Calculations on the Mo_{i} defect in 4H-silicon carbide (4H polytype, neutral, 1e20 defects/cm³, averaged over directions) with PBEsol (partly with r2SCAN force constants) + T-matrix and Boltzmann transport (remark: the same calculation in r2SCAN missed its lab check; from a small supercell, whose images affect the defect strongly; the force constants are rough) yield a lattice thermal conductivity at 300 K (with only the defect's force-constant change, as if it had no mass) of 241 W/(m K). Calculations on Si on Zn's site in wurtzite ZnO (P63mc) (charge +2, no free-carrier scattering, 1e20 defects/cm³, averaged over directions) with HSE06 (partly with r2SCAN force constants) + T-matrix and Boltzmann transport (remark: the same calculation in r2SCAN missed its lab check on dopants that give free carriers; the defect's scattering is probably a little low) yield a lattice thermal conductivity at 300 K (with only the defect's force-constant change) of 38.6 W/(m K). Calculations on a vacancy on the N sublattice of beta-silicon nitride (2c (on the threefold axis) N site, charge +1, no free-carrier scattering, 1e20 defects/cm³, averaged over directions) with r2SCAN + T-matrix and Boltzmann transport (remark: this method missed its lab check on dopants that give free carriers; the defect's scattering is probably a little low; this method makes the pure crystal's conductivity far too high; a lower structure may have been missed; this charge state may not be the stable one) yield a lattice thermal conductivity at 300 K (free paths limited by boundaries to 20 nm) of 18.8 W/(m K), a lattice thermal conductivity at 300 K (free paths limited by boundaries to 100 nm) of 37.9 W/(m K) and a lattice thermal conductivity at 300 K (free paths limited by boundaries to 1000 nm) of 68.0 W/(m K). With r2SCAN + T-matrix and Boltzmann transport, we obtain for the Pt_{C} defect in diamond (carbon) (charge +2, no free-carrier scattering, 1e20 defects/cm³) (remark: this method missed its lab check on dopants that give free carriers) a lattice thermal conductivity at 300 K (free paths limited by boundaries to 20 nm) of 63.5 W/(m K), a lattice thermal conductivity at 300 K (free paths limited by boundaries to 100 nm) of 177 W/(m K) and a lattice thermal conductivity at 300 K (free paths limited by boundaries to 1000 nm) of 341 W/(m K). Calculations on the Fe_{Zn} defect in indium gallium zinc oxide (ZnInGaO4) (#160) (ordered model, charge +2, 4 unpaired electrons, no free-carrier scattering, averaged over directions) with r2SCAN + T-matrix and Boltzmann transport (remark: this method missed its lab check on dopants that give free carriers; the defect's scattering is probably a little low; leaves out scattering by the defect's spin or reorientation; the real, disordered material conducts heat much less well) yield a lattice thermal conductivity at 300 K (1e17 defects/cm³) of 24.8 W/(m K), a lattice thermal conductivity at 300 K (1e18 defects/cm³) of 24.7 W/(m K), a lattice thermal conductivity at 300 K (1e19 defects/cm³) of 24.2 W/(m K), a lattice thermal conductivity at 300 K (1e20 defects/cm³) of 20.9 W/(m K) and a lattice thermal conductivity at 300 K (1e21 defects/cm³) of 12.6 W/(m K). Calculations on the Fe_{In} defect in c-indium oxide (S6-symmetric In site, neutral, 5 unpaired electrons, 1e20 defects/cm³) with PBEsol (partly with r2SCAN force constants) + T-matrix and Boltzmann transport (remark: the same calculation in r2SCAN missed its lab check; leaves out scattering by the defect's spin or reorientation) yield a lattice thermal conductivity at 300 K (with only the defect's mass change) of 12.5 W/(m K) and a lattice thermal conductivity at 300 K (with only the defect's force-constant change) of 12.3 W/(m K). Calculations on the Sb_{Ga} defect in zinc blende gallium arsenide (charge +1, 1 unpaired electron, no free-carrier scattering) with r2SCAN + T-matrix and Boltzmann transport (remark: this method missed its lab check on dopants that give free carriers; the defect's scattering is probably a little low; leaves out scattering by the defect's spin or reorientation) yield a lattice thermal conductivity at 300 K (1e17 defects/cm³) of 42.4 W/(m K), a lattice thermal conductivity at 300 K (1e18 defects/cm³) of 40.7 W/(m K), a lattice thermal conductivity at 300 K (1e19 defects/cm³) of 33.5 W/(m K), a lattice thermal conductivity at 300 K (1e20 defects/cm³) of 19.7 W/(m K) and a lattice thermal conductivity at 300 K (1e21 defects/cm³) of 7.33 W/(m K). With HSE06 (partly with r2SCAN force constants) + T-matrix and Boltzmann transport, we obtain for the Sb_{Ge} defect in zinc blende GeSi (ordered model, charge +1, no free-carrier scattering, 1e20 defects/cm³) (remark: the same calculation in r2SCAN missed its lab check on dopants that give free carriers; the real, disordered material conducts heat much less well) a lattice thermal conductivity at 300 K (with only the defect's mass change) of 82.7 W/(m K) and a lattice thermal conductivity at 300 K (with only the defect's force-constant change) of 124 W/(m K). With PBEsol (partly with r2SCAN force constants) + T-matrix and Boltzmann transport, we obtain for the Rh_{Mg} defect in B1 magnesium oxide (charge +1, no free-carrier scattering, 1e20 defects/cm³) (remark: the same calculation in r2SCAN missed its lab check on dopants that give free carriers) a lattice thermal conductivity at 300 K (with only the defect's mass change) of 44.4 W/(m K). With HSE06 (partly with r2SCAN force constants) + T-matrix and Boltzmann transport, we obtain for the Sb_{P} defect in c-boron phosphide (neutral, 1e20 defects/cm³) (remark: the same calculation in r2SCAN missed its lab check) a lattice thermal conductivity at 300 K (with only the defect's mass change) of 161 W/(m K) and a lattice thermal conductivity at 300 K (with only the defect's force-constant change) of 442 W/(m K). Calculations on the Ag_{Si} defect in silicon-I (charge +1, no free-carrier scattering, 1e20 defects/cm³) with PBEsol (partly with r2SCAN force constants) + T-matrix and Boltzmann transport (remark: the same calculation in r2SCAN missed its lab check on dopants that give free carriers; may not be converged in the phonon mesh; rough, as its electronic state depends on the k-points; the force constants are rough; sensitive to a small gap between the defect's levels) yield a lattice thermal conductivity at 300 K (with only the defect's mass change) of 68.8 W/(m K) and a lattice thermal conductivity at 300 K (with only the defect's force-constant change) of 42.9 W/(m K). Calculations on Ni on Al's site in α-Al2O3 (R-3c) (charge -1, 2 unpaired electrons, no free-carrier scattering, 1e20 defects/cm³, averaged over directions) with r2SCAN + T-matrix and Boltzmann transport (remark: this method missed its lab check on dopants that give free carriers; the defect's scattering is probably a little low; leaves out scattering by the defect's spin or reorientation) yield a lattice thermal conductivity at 300 K (with only the defect's force-constant change) of 37.5 W/(m K). Calculations on interstitial Cu in zinc-blende GaP (F-43m) (charge +1, no free-carrier scattering) with PBEsol (partly with r2SCAN force constants) + T-matrix and Boltzmann transport (remark: the same calculation in r2SCAN missed its lab check on dopants that give free carriers; the defect's scattering is probably a little low; may not be converged in the phonon mesh) yield a lattice thermal conductivity at 300 K (1e17 defects/cm³) of 95.6 W/(m K), a lattice thermal conductivity at 300 K (1e18 defects/cm³) of 87.7 W/(m K), a lattice thermal conductivity at 300 K (1e19 defects/cm³) of 64.4 W/(m K), a lattice thermal conductivity at 300 K (1e20 defects/cm³) of 33.9 W/(m K) and a lattice thermal conductivity at 300 K (1e21 defects/cm³) of 15.4 W/(m K). With r2SCAN + T-matrix and Boltzmann transport, we obtain for the Li_{i} defect in zinc blende boron nitride (charge +1, no free-carrier scattering) (remark: this method missed its lab check on dopants that give free carriers; the defect's scattering is probably a little low) a lattice thermal conductivity at 300 K (1e17 defects/cm³) of 814 W/(m K), a lattice thermal conductivity at 300 K (1e18 defects/cm³) of 811 W/(m K), a lattice thermal conductivity at 300 K (1e19 defects/cm³) of 779 W/(m K), a lattice thermal conductivity at 300 K (1e20 defects/cm³) of 606 W/(m K) and a lattice thermal conductivity at 300 K (1e21 defects/cm³) of 321 W/(m K). With HSE06 (partly with r2SCAN force constants) + T-matrix and Boltzmann transport, we obtain for Ni on B's site in cubic BAs (F-43m) (charge -1, 2 unpaired electrons, no free-carrier scattering, 1e20 defects/cm³) (remark: the same calculation in r2SCAN missed its lab check on dopants that give free carriers; leaves out scattering by the defect's spin or reorientation; from a small supercell, whose images affect the defect strongly; rough, as an atom is too loosely held to be harmonic) a lattice thermal conductivity at 300 K (free paths limited by boundaries to 20 nm) of 17.5 W/(m K), a lattice thermal conductivity at 300 K (free paths limited by boundaries to 100 nm) of 41.4 W/(m K) and a lattice thermal conductivity at 300 K (free paths limited by boundaries to 1000 nm) of 66.8 W/(m K). Calculations on the Mg_{i} defect in diamond-cubic germanium (#227) (charge +2, no free-carrier scattering) with r2SCAN + T-matrix and Boltzmann transport (remark: this method missed its lab check on dopants that give free carriers) yield a lattice thermal conductivity at 300 K (1e17 defects/cm³) of 60.4 W/(m K), a lattice thermal conductivity at 300 K (1e18 defects/cm³) of 60.2 W/(m K), a lattice thermal conductivity at 300 K (1e19 defects/cm³) of 58.3 W/(m K), a lattice thermal conductivity at 300 K (1e20 defects/cm³) of 48.5 W/(m K) and a lattice thermal conductivity at 300 K (1e21 defects/cm³) of 30.4 W/(m K). Calculations on P on Al's site in wurtzite AlN (P63mc) (charge -2, P relaxed off the site, no free-carrier scattering, averaged over directions) with PBEsol (partly with r2SCAN force constants) + T-matrix and Boltzmann transport (remark: the same calculation in r2SCAN missed its lab check on dopants that give free carriers; the defect's scattering is probably a little low; rough, as it's largely extrapolated to long waves) yield a lattice thermal conductivity at 300 K (1e21 defects/cm³) of 22.2 W/(m K). Calculations on the As_{Ga} defect in wurtzite gallium nitride (#186) (neutral, averaged over directions) with r2SCAN + T-matrix and Boltzmann transport (remark: this method missed its lab check) yield a lattice thermal conductivity at 300 K (1e17 defects/cm³) of 240 W/(m K), a lattice thermal conductivity at 300 K (1e18 defects/cm³) of 236 W/(m K), a lattice thermal conductivity at 300 K (1e19 defects/cm³) of 205 W/(m K), a lattice thermal conductivity at 300 K (1e20 defects/cm³) of 115 W/(m K) and a lattice thermal conductivity at 300 K (1e21 defects/cm³) of 44.7 W/(m K). With PBEsol (partly with r2SCAN force constants) + T-matrix and Boltzmann transport, we obtain for Na on Sn's site in rutile SnO2 (P42/mnm) (charge -3, no free-carrier scattering, 1e20 defects/cm³, averaged over directions) (remark: the same calculation in r2SCAN missed its lab check on dopants that give free carriers; the defect's scattering is probably a little low; the change in the bonds probably reaches beyond the atoms calculated) a lattice thermal conductivity at 300 K (with only the defect's force-constant change) of 25.1 W/(m K). With PBEsol (partly with r2SCAN force constants) + T-matrix and Boltzmann transport, we obtain for W on Hf's site in monoclinic HfO2 (P21/c) (charge +2, no free-carrier scattering, averaged over directions) (remark: the same calculation in r2SCAN missed its lab check on dopants that give free carriers; the defect's scattering is probably a little low; the change in the bonds probably reaches beyond the atoms calculated; the host's anharmonic force constants fit less well than usual) a lattice thermal conductivity at 300 K (1e17 defects/cm³) of 13.1 W/(m K), a lattice thermal conductivity at 300 K (1e18 defects/cm³) of 13.1 W/(m K), a lattice thermal conductivity at 300 K (1e19 defects/cm³) of 13.0 W/(m K), a lattice thermal conductivity at 300 K (1e20 defects/cm³) of 12.2 W/(m K) and a lattice thermal conductivity at 300 K (1e21 defects/cm³) of 8.49 W/(m K).